Simulation summary

Ta4 on S-deficient monolayer MoS2 (freestanding, one S vacancy per 16 top S sites) (lowest form found, unreacted with the surface) was studied in HSE06+D3(BJ)//r2SCAN+rVV10 (remark: the same calculation in r2SCAN+rVV10 missed its lab check; each separated part has a vacancy of its own; rests on an intact structure that is metastable against reacting with the surface; the flat form isn't level), where its binding energy per atom relative to isolated adatoms (positive = bound) equals -0.54 eV and its dissociation energy into adsorbed 2-atom and 2-atom clusters equals 0.54 eV.
Within DFT (PBEsol), Cu5 supported on Si(100)-2×1 saturated with NH2 and H (one of each per dimer, all NH2 on the same side of the row) (lowest form found, unreacted with the surface) (remark: the same calculation in r2SCAN+rVV10 missed its lab check; an atom lies within the surface; may include a change of the surface itself; includes the cost of raising sunken adatoms to the surface; rests on an intact structure that is metastable against reacting with the surface) is found to have a binding energy per atom relative to isolated adatoms (positive = bound) of 0.52 eV and a single-atom removal energy, referenced to an isolated adatom on the surface of 0.74 eV.
a 5-atom Sb cluster on monolayer WSe2 (lowest form found, unreacted with the surface) was studied in DFT (PBEsol) (remark: the same calculation in r2SCAN+rVV10 missed its lab check), where its binding energy per atom relative to isolated adatoms (positive = bound) equals 2.30 eV, its single-atom removal energy, referenced to an isolated adatom on the surface equals 1.70 eV, its per-atom atomisation energy of the adsorbed cluster into gas-phase atoms, leaving the clean slab equals 2.54 eV and its dissociation energy into adsorbed 3-atom and 2-atom clusters equals 2.50 eV.
Within DFT (PBEsol), Nb ad-cluster of 6 atoms on Cu(111) (lowest form found, unreacted with the surface) (remark: the same calculation in r2SCAN+rVV10 missed its lab check; a larger cell may hold a lower, longer shape) is found to have a binding energy per atom relative to isolated adatoms (positive = bound) of 2.30 eV, a single-atom removal energy, referenced to an isolated adatom on the surface of 2.74 eV, a ΔE per atom relative to bulk metal of 1.46 eV, a dissociation energy into adsorbed 4-atom and 2-atom clusters of 2.14 eV and a dissociation energy into adsorbed 3-atom and 3-atom clusters of 2.44 eV.
Within DFT (PBEsol), a 2-atom Ir cluster on bare WC(0001), ending in W (lowest form found, unreacted with the surface) (remark: the same calculation in r2SCAN+rVV10 missed its lab check) is found to have a binding energy per atom relative to isolated adatoms (positive = bound) of 0.02 eV, a single-atom removal energy, referenced to an isolated adatom on the surface of 0.03 eV, a ΔE per atom relative to bulk metal of 0.25 eV and a per-atom atomisation energy of the adsorbed cluster into gas-phase atoms, leaving the clean slab of 8.13 eV.
Al_2/Gr (lowest form found, unreacted with the surface) was studied in rev-vdW-DF2 (remark: the same calculation in r2SCAN+rVV10 missed its lab check), where its binding energy per atom relative to isolated adatoms (positive = bound) equals 0.05 eV, its single-atom removal energy, referenced to an isolated adatom on the surface equals 0.10 eV, its ΔE per atom relative to bulk metal equals 2.19 eV and its per-atom atomisation energy of the adsorbed cluster into gas-phase atoms, leaving the clean slab equals 1.16 eV.
Within HSE06+D3(BJ)//r2SCAN+rVV10, the W_2 cluster on a 1T-SnS2 monolayer (lowest form found, including any reaction with the surface) (remark: the same calculation in r2SCAN+rVV10 missed its lab check; it reacts with the surface, and a lower structure may well be missing) is found to have a binding energy per atom relative to isolated adatoms (positive = bound) of 0.52 eV and a per-atom atomisation energy of the adsorbed cluster into gas-phase atoms, leaving the clean slab of 6.94 eV.
Within DFT (PBEsol), Co_6 on clean β-Mo2N(001) (lowest form found, unreacted with the surface) (remark: the same calculation in r2SCAN+rVV10 missed its lab check; the flat form isn't level) is found to have a binding energy per atom relative to isolated adatoms (positive = bound) of 0.25 eV, a ΔE per atom relative to bulk metal of 0.86 eV and a per-atom atomisation energy of the adsorbed cluster into gas-phase atoms, leaving the clean slab of 4.96 eV.
Within rev-vdW-DF2, Au_5 adsorbed on F-covered α-cristobalite SiO2(101) (4.9 F/nm²) (lowest form found, unreacted with the surface) (remark: the same calculation in r2SCAN+rVV10 missed its lab check; the flat form isn't level) is found to have a binding energy per atom relative to isolated adatoms (positive = bound) of 1.63 eV, a single-atom removal energy, referenced to an isolated adatom on the surface of 2.09 eV, a ΔE per atom relative to bulk metal of 1.55 eV, a per-atom atomisation energy of the adsorbed cluster into gas-phase atoms, leaving the clean slab of 1.82 eV and a dissociation energy into adsorbed 3-atom and 2-atom clusters of 2.11 eV.
the MgO(100)-supported Al_6 cluster (bare support) (lowest form found, unreacted with the surface) was studied in rev-vdW-DF2 (remark: the same calculation in r2SCAN+rVV10 missed its lab check), where its binding energy per atom relative to isolated adatoms (positive = bound) equals 1.13 eV, its single-atom removal energy, referenced to an isolated adatom on the surface equals 1.32 eV, its ΔE per atom relative to bulk metal equals 0.97 eV, its per-atom atomisation energy of the adsorbed cluster into gas-phase atoms, leaving the clean slab equals 2.37 eV, its dissociation energy into adsorbed 4-atom and 2-atom clusters equals 1.09 eV and its dissociation energy into adsorbed 3-atom and 3-atom clusters equals 2.01 eV.
Within DFT (PBEsol), Au ad-cluster of 4 atoms on Pt(111) (lowest form found, unreacted with the surface) (remark: the same calculation in r2SCAN+rVV10 missed its lab check; a larger cell may hold a lower, longer shape) is found to have a binding energy per atom relative to isolated adatoms (positive = bound) of 0.26 eV, a single-atom removal energy, referenced to an isolated adatom on the surface of 0.44 eV, a ΔE per atom relative to bulk metal of 0.25 eV, a per-atom atomisation energy of the adsorbed cluster into gas-phase atoms, leaving the clean slab of 3.48 eV and a dissociation energy into adsorbed 2-atom and 2-atom clusters of 0.61 eV.
Within RPBE, Ru_6 on tetragonal W2N (β-Mo2N type), clean (001) surface (lowest form found, unreacted with the surface) (remark: the same calculation in r2SCAN+rVV10 missed its lab check; a larger cell may hold a lower, longer shape; rests on an intact structure that is metastable against reacting with the surface; the surface is metastable, as it has a lower form) is found to have a binding energy per atom relative to isolated adatoms (positive = bound) of 0.05 eV, a single-atom removal energy, referenced to an isolated adatom on the surface of -0.21 eV, a ΔE per atom relative to bulk metal of 0.82 eV, a per-atom atomisation energy of the adsorbed cluster into gas-phase atoms, leaving the clean slab of 5.16 eV, a dissociation energy into adsorbed 4-atom and 2-atom clusters of 0.76 eV and a dissociation energy into adsorbed 3-atom and 3-atom clusters of 0.99 eV.
Within RPBE, a cluster of 6 Ir atoms on TiN(111) where the next N layer is replaced in full by O (lowest form found, unreacted with the surface) (remark: the same calculation in r2SCAN+rVV10 missed its lab check; rests on an intact structure that is metastable against reacting with the surface; an idealized termination) is found to have a binding energy per atom relative to isolated adatoms (positive = bound) of 3.08 eV, a single-atom removal energy, referenced to an isolated adatom on the surface of 4.40 eV and a dissociation energy into adsorbed 3-atom and 3-atom clusters of 5.30 eV.
Within HSE06+D3(BJ)//r2SCAN+rVV10, Ag_6 on bare wz-ZnO(10-10) (lowest form found, unreacted with the surface) (remark: the same calculation in r2SCAN+rVV10 missed its lab check) is found to have a binding energy per atom relative to isolated adatoms (positive = bound) of 0.91 eV, a per-atom atomisation energy of the adsorbed cluster into gas-phase atoms, leaving the clean slab of 2.04 eV and a dissociation energy into adsorbed 4-atom and 2-atom clusters of 0.49 eV.
Within DFT (PBEsol), a 3-atom Mo cluster on hydroxylated monoclinic HfO2(-111), with 2.3 terminal OH and 2.3 bridging OH per nm² (lowest form found, unreacted with the surface) (remark: the same calculation in r2SCAN+rVV10 missed its lab check; may include a change of the surface itself; a cluster reacted with the surface in this method) is found to have a binding energy per atom relative to isolated adatoms (positive = bound) of 1.91 eV, a single-atom removal energy, referenced to an isolated adatom on the surface of 2.74 eV, a ΔE per atom relative to bulk metal of 3.21 eV and a per-atom atomisation energy of the adsorbed cluster into gas-phase atoms, leaving the clean slab of 3.91 eV.
Within r2SCAN+rVV10, a 2-atom Mo cluster on β-Si3N4(10-10) with 4.5 NH2 and 4.5 NH per nm² (lowest form found, unreacted with the surface) (remark: this method missed its lab check; may include a change of the surface itself; rests on an intact structure that is metastable against reacting with the surface) is found to have a binding energy per atom relative to isolated adatoms (positive = bound) of 1.43 eV and a single-atom removal energy, referenced to an isolated adatom on the surface of 2.85 eV.